DFT results

According to r²SCAN+rVV10, Rb2PuBr2Cl4 [C2/m] has an electron effective mass m$_{n}$* (density of states) of 10 m0, a 300 K effective density of conduction-band states N$_{C}$ of 8.5e+20 cm⁻³, a ΔE to next CB (same spin) of 0.26 eV, an effective mass of holes of 4.0 m0, a hole DOS mass m$_{dh}$ of 5.0 m0 and an effective density of states in the valence band at room temperature of 2.8e+20 cm⁻³.
At the r2SCAN level, BaY$_{2}$PdO$_{5}$ [P4/mbm, no. 127] shows an electron effective mass m$_{n}$* (density of states) of 9.9 m0, a 300 K effective density of conduction-band states N$_{C}$ of 7.8e+20 cm⁻³, an energy separation to the next conduction band of 0.00 eV, an effective mass of holes of 3.0 m0, a hole DOS mass m$_{dh}$ of 4.9 m0 and an effective density of states in the valence band at room temperature of 2.7e+20 cm⁻³.
According to r²SCAN+rVV10, Fr$_{2}$LiPuI$_{6}$ [Fm$\bar{3}$m, no. 225] has an electron effective mass m$_{n}$* (density of states) of 8.8 m0, a 300 K effective density of conduction-band states N$_{C}$ of 6.6e+20 cm⁻³, a ΔE to next CB (same spin) of 0.00 eV, a hole DOS mass m$_{dh}$ of 20 m0, an effective density of states in the valence band at room temperature of 2.2e+21 cm⁻³ and a splitting between the top valence band and the next same-spin band of 0.20 eV.
According to r²SCAN+rVV10, SrCuAlTe$_{3}$ [P2$_{1}$/m, no. 11] has an electron effective mass m$_{n}$* (density of states) of 0.58 m0, a 300 K effective density of conduction-band states N$_{C}$ of 1.1e+19 cm⁻³, an energy separation to the next conduction band of 0.40 eV, an effective mass of holes of 0.52 m0, a hole DOS mass m$_{dh}$ of 1.3 m0 and an effective density of states in the valence band at room temperature of 3.8e+19 cm⁻³.
At the r²SCAN+rVV10 level, C$_{9}$H$_{10}$N$_{2}$S$_{2}$ [P$\bar{1}$, no. 2] shows an electron effective mass m$_{n}$* (density of states) of 3.8 m0, a 300 K effective density of conduction-band states N$_{C}$ of 1.9e+20 cm⁻³, an energy separation to the next conduction band of 0.03 eV, an effective mass of holes of 2.2 m0, a hole DOS mass m$_{dh}$ of 4.5 m0 and an effective density of states in the valence band at room temperature of 2.4e+20 cm⁻³.
According to r2SCAN, molybdenum trioxide (MoO$_{3}$) [Pna2$_{1}$, no. 33] has an electron effective mass m$_{n}$* (density of states) of 1.3 m0, a 300 K effective density of conduction-band states N$_{C}$ of 3.9e+19 cm⁻³, an energy separation to the next conduction band of 0.00 eV, an effective mass of holes of 3.3 m0, a hole DOS mass m$_{dh}$ of 6.8 m0 and an effective density of states in the valence band at room temperature of 4.4e+20 cm⁻³.
At the r2SCAN level, potassium selenate tellurate (K$_{2}$(H$_{6}$TeO$_{6}$)(SeO$_{4}$)) [C2/c, no. 15] shows an electron effective mass m$_{n}$* (density of states) of 0.69 m0, a 300 K effective density of conduction-band states N$_{C}$ of 1.4e+19 cm⁻³, an energy separation to the next conduction band of 0.42 eV, an effective mass of holes of 20 m0, a hole DOS mass m$_{dh}$ of 16 m0 and an effective density of states in the valence band at room temperature of 1.7e+21 cm⁻³.
At the r²SCAN+rVV10 level, anti-Ruddlesden-Popper Ca4Sb2O [I4/mmm] shows an electron effective mass m$_{n}$* (density of states) of 0.32 m0, a 300 K effective density of conduction-band states N$_{C}$ of 4.6e+18 cm⁻³, an energy separation to the next conduction band of 0.52 eV, an effective mass of holes of 0.45 m0, a hole DOS mass m$_{dh}$ of 0.86 m0 and an effective density of states in the valence band at room temperature of 2e+19 cm⁻³.
According to r²SCAN+rVV10, CsInThCl$_{6}$ [P$\bar{3}$1c, no. 163] has an electron effective mass m$_{n}$* (density of states) of 22 m0, a 300 K effective density of conduction-band states N$_{C}$ of 2.6e+21 cm⁻³, an energy separation to the next conduction band of 0.00 eV, an effective mass of holes of 18 m0, a hole DOS mass m$_{dh}$ of 20 m0 and an effective density of states in the valence band at room temperature of 2.3e+21 cm⁻³.
At the r2SCAN level, Rb4KAg3F12 [I4/mmm] shows an electron effective mass m$_{n}$* (density of states) of 2.8 m0, a 300 K effective density of conduction-band states N$_{C}$ of 1.2e+20 cm⁻³, a ΔE to next CB (same spin) of 0.11 eV, an effective mass of holes of 2.1 m0, a hole DOS mass m$_{dh}$ of 4.8 m0 and an effective density of states in the valence band at room temperature of 2.6e+20 cm⁻³.
According to r²SCAN+rVV10, TlAgCa2Br6 [R3] has an electron effective mass m$_{n}$* (density of states) of 0.99 m0, a 300 K effective density of conduction-band states N$_{C}$ of 2.5e+19 cm⁻³, an energy separation to the next conduction band of 1.04 eV, an effective mass of holes of 4.2 m0, a hole DOS mass m$_{dh}$ of 9.7 m0 and an effective density of states in the valence band at room temperature of 7.5e+20 cm⁻³.
According to r²SCAN+rVV10, AuGa$_{5}$Te$_{8}$ [P$\bar{4}$2m, no. 111] has an electron effective mass m$_{n}$* (density of states) of 0.21 m0, a 300 K effective density of conduction-band states N$_{C}$ of 2.5e+18 cm⁻³, an energy separation to the next conduction band of 0.00 eV, an effective mass of holes of 0.69 m0, a hole DOS mass m$_{dh}$ of 2.7 m0 and an effective density of states in the valence band at room temperature of 1.1e+20 cm⁻³.